DFT results

Calculations on BiFeO<sub>3</sub> (space group R3m) with DFT (PBE) yield a hole mass (harmonic mean over directions) of 1.327 m_e and a largest spin moment on one atom of 3.709 μB. In experiments on BiFeO3 (R3c), the ordered moment is 3.75 μB (for Fe). With DFT (PBE), we obtain for Nb<sub>3</sub>AlC<sub>2</sub> (space group P6<sub>3</sub>/mmc) a density of 6.757 g/cm³, a mean distance to the nearest neighbour of 2.307 Å, a lattice constant a of 3.122 Å, a lattice constant c of 19.20 Å and a mean distance from the Nb site to its first shell of neighbours of 2.209 Å.